Simulation summary

Calculations on Zr3TaC4 (Cmmm) with DFT (r2SCAN) yield a D(EF) with spin-orbit interaction of 0.19 per eV per atom and a cohesion energy calculated with SO coupling of 7.80 eV per atom.
With r2SCAN with spin–orbit coupling, we obtain for C10H18N4O3 (#63) a valence-band spin splitting of 0.00 meV, a VB spin-splitting coefficient α of 0.00 eV Å, a SOC-induced conduction-band spin splitting of 0.00 meV and a conduction band spin splitting parameter αc of 0.00 eV Å.
With r2SCAN+rVV10 shifted to the HSE06 gap, we obtain for SrSn2I6 (#12) an E_onset (direct absorption, α = 1/μm) of 2.91 eV, a calculated absorption onset energy minus bandgap of 0.08 eV, an E_onset (direct absorption, α = 10/μm) of 3.44 eV, a direct absorption coefficient at 589 nm of 0.00 per μm and an ideal solar cell efficiency for a 0.5 μm thick absorber with direct absorption only of 5.4 %.
With DFT (r2SCAN), we obtain for Y2PdCu2 (C2/m) a D(EF) of 0.62 per eV per atom.